{"compound": "MgZn3O4(100) slab", "space_group": "Pm-3m", "method": "DFT-r2SCAN", "surface energy [J/m2]": 0.90}
{"compound": "Ag2GeTeS2", "space_group": "Cmc2_1", "method": "DFT-r2SCAN", "shear modulus [GPa]": 14, "Young's modulus [GPa]": 40}
{"compound": "Cr5S8", "space_group": "C2/m", "method": "PBEsol+DMFT at 600 K with a fixed double counting", "magnetic ions' share of the states at the poorer edge of the gap by DMFT, taken as 0 if there is no gap or a wide band sets it [%]": 0.00, "mean lasting moment of the Cr atoms by DMFT [μB]": 2.86}
{"compound": "MgCd3S4", "space_group": "P-43m", "method": "r²SCAN+rVV10", "computed band gap [eV]": 2.09}
{"compound": "Cs3Mg2Cl7", "space_group": "I4/mmm", "method": "DFT-HSE06", "computed band gap [eV]": 5.93}
{"compound": "Zr3TiFe8(11-26) slab", "space_group": "R3m", "method": "DFT-r2SCAN", "surface energy [J/m2]": 2.43}
{"compound": "Hf2Zn(107) slab", "space_group": "I4/mmm", "method": "DFT-r2SCAN", "surface energy [J/m2]": 1.96}
{"compound": "Sr5(BO3)3Br", "space_group": "C222_1", "method": "PBE0", "computed band gap [eV]": 6.34}